Within rev-vdW-DF2, dissociation of adsorbed RhCl(CO)2 into Rh(CO)2* and Cl* on the Al/Rh-terminated (110) surface of RhAl at a Cl precoverage of 5.9 nm⁻² (supercell area of 1.01 nm²) (remark: the saddle has no imaginary mode on a rigid slab) is found to have a Rh-Cl bond length in the transition state (breaking bond) of 2.89 Å, a net atomic Bader charges summed over the adsorbate in the transition state of -1.37 e and a zero-point energy contribution to the forward activation barrier of -0.01 eV. the elementary step RhCl(CO)* + * → Rh(CO)* + Cl* on Rh(100) was studied in rev-vdW-DF2, where its Rh-Cl bond length in the transition state (breaking bond) equals 4.18 Å, its magnitude of the imaginary frequency at the transition state in the rigid-slab approximation equals 35 cm^-1, its net atomic Bader charges summed over the adsorbate in the transition state equals -0.64 e and its zero-point energy contribution to the forward activation barrier equals -0.02 eV.